Computed values

hybrid DFT (HSE06) predicts that the (100) surface of Mg4LaIr2 (P42/mnm) (4.2 Å film) (remark: doubtful: it includes the strain energy of another functional's geometry) has a surface energy per unit area of 1.18 J/m2.
DFT (r2SCAN) predicts that a La₂S₃(010) slab (C2/m) (12.6 Å thick layer) has a surface energy per unit area of 0.44 J/m2.
optB88-vdW gives an Ir₂LaZr₂(100) slab (I4/mmm) (6.8 Å thick layer) (remark: doubtful: it includes the strain energy of another functional's geometry) a surface energy per unit area of 1.78 J/m2.
DFT (PBEsol) gives a Mn₄Nb₅W(110) slab (P4/mmm) (4.3 Å thick layer) a surface energy per unit area of 2.72 J/m2.
DFT (LDA) predicts that a S₃Y₂(010) slab (Pnma) (7.7 Å thick layer) (remark: doubtful: it includes the strain energy of another functional's geometry) has a surface energy per unit area of 1.07 J/m2.
DFT (PBEsol) gives a Ge₃Lu₃Ru₂(010) slab (Cmcm) (10.5 Å thick layer) a surface energy per unit area of 1.24 J/m2.
PET-OMAD-S (machine-learned potential) predicts that a Pd₄Sc₂YZn(11-20) slab (R-3m) (11.4 Å thick layer) has a surface energy per unit area of 1.20 J/m2.
DFT (r2SCAN) predicts that a Ba₂NaO₆Ru(110) slab (Fm-3m) (5.8 Å thick layer) has a surface energy per unit area of 0.66 J/m2.